adsorbed CH3C(CH2)(CH3)N on tetragonal MoSi2(112) (Si termination, 7.3 N/nm² preadsorbed) (1.24 nm² surface supercell) was studied in rev-vdW-DF2 (remark: the surface itself rearranges; the layer rearranges into a higher form than its reference, and a lower one may exist; the layer has a lower arrangement that the search missed; may include a further rebuilding of the surface), where its net Bader charge on the adsorbate equals -2.10 e, its work function change on adsorption equals -0.56 eV and its highest harmonic wavenumber of the adsorbate equals 3013 cm-1.

Within rev-vdW-DF2, atomic O adsorbed on Si-terminated MnP-type RhSi(011) (axes b < a < c) is found to have a net Bader charge on the adsorbate of -1.29 e, a work function change on adsorption (one adsorbate per 1.58 nm²) of 0.26 eV and a highest harmonic wavenumber of the adsorbate of 756 cm-1.

Co(CO)3(NO) on hydroxylated monoclinic HfO2(-111) with 2.3 terminal and 2.3 bridging OH per nm² (associative (non-dissociative) adsorption at 0.76 nm⁻²) was studied in r2SCAN+rVV10 (remark: a bond of the surface opens), where its net Bader charge on the adsorbate equals -0.24 e and its vacuum level shift on adsorption equals 0.30 eV.

PF3 on O/Ru(0001) at an O precoverage of 7.5 atoms/nm² (1.59 nm² surface supercell) was studied in rev-vdW-DF2, where its net Bader charge on the adsorbate equals 0.07 e, its work function change on adsorption equals -0.02 eV and its highest harmonic wavenumber of the adsorbate equals 847 cm-1.

Within r2SCAN+rVV10, ReO3Me adsorbed on α-cristobalite SiO2(101) with 4.9 single silanols per nm² (coverage 0.61 per nm², intact) is found to have a net Bader charge on the adsorbate of 0.01 e and a vacuum level shift on adsorption of 0.12 eV.

Mo(NH2)Cp2 adsorbed on Mo/N-terminated β-Mo2N(001) was studied in rev-vdW-DF2, where its net Bader charge on the adsorbate equals -0.82 e, its work function change on adsorption (one adsorbate per 1.62 nm²) equals -0.66 eV and its highest harmonic wavenumber of the adsorbate equals 3425 cm-1.

Mo(CO)6 adsorbed on bare monoclinic WO3(001) (coverage 0.92 per nm², intact) was studied in r2SCAN+rVV10, where its net Bader charge on the adsorbate equals 0.02 e and its vacuum level shift on adsorption equals -0.54 eV.

CH3 adsorbed on Si-terminated CoSi2(111) precovered with 16.1 Si per nm² (1.12 nm² cell) was studied in rev-vdW-DF2, where its net Bader charge on the adsorbate equals -0.61 e, its work function change on adsorption equals -0.27 eV and its highest harmonic wavenumber of the adsorbate equals 3026 cm-1.

Within r2SCAN+rVV10, clean p(2×2) Si(100) with tilted (buckled) surface dimers and adsorbed TaCl5 (associative (non-dissociative) adsorption at 0.85 nm⁻²) (remark: partly dissociated, with a bond stretched by over 18%; at best metastable, as a reacted form is lower in r2SCAN+rVV10) is found to have a net Bader charge on the adsorbate of -0.71 e and a vacuum level shift on adsorption of -0.22 eV.

adsorbed TiCl2 on N/Ti-terminated TiN(100) was studied in rev-vdW-DF2, where its net Bader charge on the adsorbate equals -0.17 e, its work function change on adsorption (one adsorbate per 1.07 nm²) equals 0.68 eV and its highest harmonic wavenumber of the adsorbate equals 415 cm-1.

Within rev-vdW-DF2, CHCN on (010)-oriented NiSi with a mixed Ni/Si terminating layer (crystal axes chosen so that b < a < c) is found to have a net Bader charge on the adsorbate of -1.33 e, a work function change on adsorption (one adsorbate per 1.16 nm²) of -0.22 eV and a highest harmonic wavenumber of the adsorbate of 3111 cm-1.

Within r2SCAN+rVV10, HF adsorbed on an amorphous Si2N2O surface terminated with 1.7 NH2, 3.4 OH and 3.4 NH groups per nm² (associative (non-dissociative) adsorption at 0.85 nm⁻²) (remark: one small patch, and a learned potential made the glass; the surface is metastable, as it has a lower form) is found to have a net Bader charge on the adsorbate of -0.11 e and a vacuum level shift on adsorption of 0.22 eV.

Al(N(CH3)2) adsorbed on Mo(111) was studied in rev-vdW-DF2, where its net Bader charge on the adsorbate equals 0.18 e, its work function change on adsorption (one adsorbate per 1.2 nm²) equals -0.36 eV and its highest harmonic wavenumber of the adsorbate equals 2976 cm-1.

Hf(MeCp)2Me(OMe) adsorbed on β-Si3N4(0001) with 6.0 F and 6.0 NH per nm² (associative (non-dissociative) adsorption at 0.67 nm⁻²) was studied in r2SCAN+rVV10, where its net Bader charge on the adsorbate equals 0.04 e and its vacuum level shift on adsorption equals -0.35 eV.

Within r2SCAN+rVV10, Si(OEt)4 adsorbed on bare Si0.5Ge0.5(100), with buckled dimers (p(2×2)) (associative (non-dissociative) adsorption at 0.82 nm⁻²) (remark: one random arrangement of the alloy) is found to have a net Bader charge on the adsorbate of -0.14 e and a vacuum level shift on adsorption of -1.09 eV.

Within r2SCAN+rVV10, SiMe3(NMe2) adsorbed on amorphous InGaZnO4 with 6.9 OH per nm² (associative (non-dissociative) adsorption at 0.86 nm⁻²) (remark: one small patch, and a learned potential made the glass; the surface is metastable, as it has a lower form) is found to have a net Bader charge on the adsorbate of 0.09 e and a vacuum level shift on adsorption of -0.30 eV.

Within r2SCAN+rVV10, HCOOH on clean α-MoO3(010) (associative (non-dissociative) adsorption at 0.77 nm⁻²) is found to have a net Bader charge on the adsorbate of 0.01 e and a vacuum level shift on adsorption of -0.33 eV.

Within rev-vdW-DF2, Rh(acac)3 adsorbed on Rh(111) precovered with 10.2 Si per nm² (1.57 nm² cell, acac: acetylacetonate) is found to have a net Bader charge on the adsorbate of -1.44 e, a work function change on adsorption of -1.49 eV and a highest harmonic wavenumber of the adsorbate of 3115 cm-1.

Within r2SCAN+rVV10, acetic acid adsorbed on hydroxylated wurtzite ZnO(0001), with 5.6 bridging OH per nm² (associative (non-dissociative) adsorption at 0.92 nm⁻²) (remark: the slab has an unscreened polarization field; at best metastable, as a reacted form is lower in r2SCAN+rVV10; a bond of the surface opens) is found to have a net Bader charge on the adsorbate of -0.18 e and a vacuum level shift on adsorption of 0.99 eV.

Within r2SCAN+rVV10, SbBr3 adsorbed on hydroxylated α-Al2O3(0001) with 15.3 × 10¹⁴ bridging OH per cm² (associative (non-dissociative) adsorption at 0.73 nm⁻²) is found to have a net Bader charge on the adsorbate of -0.13 e and a vacuum level shift on adsorption of 1.98 eV.

Within rev-vdW-DF2, star-C4 adsorbed on Si-terminated NbSi2(10-12) (star-C4: three bare carbon atoms around a fourth) is found to have a net Bader charge on the adsorbate of -4.49 e, a work function change on adsorption (one adsorbate per 1.53 nm²) of -0.01 eV and a highest harmonic wavenumber of the adsorbate of 1225 cm-1.

c-CH2CH2CHCHCH on Al3Sc(111) with mixed Al/Sc termination was studied in rev-vdW-DF2, where its net Bader charge on the adsorbate equals -0.69 e, its work function change on adsorption (one adsorbate per 1.16 nm²) equals -0.50 eV and its highest harmonic wavenumber of the adsorbate equals 3108 cm-1.

HF adsorbate on a clean InAs(110) substrate (associative (non-dissociative) adsorption at 0.64 nm⁻²) was studied in r2SCAN+rVV10, where its net Bader charge on the adsorbate equals -0.09 e and its vacuum level shift on adsorption equals 0.05 eV.

Within r2SCAN+rVV10, AlCl3 adsorbed on AlN(10-10) with one NH2 on each top Al and one H on each top N (associative (non-dissociative) adsorption at 1.08 nm⁻²) is found to have a net Bader charge on the adsorbate of 0.03 e and a vacuum level shift on adsorption of 2.17 eV.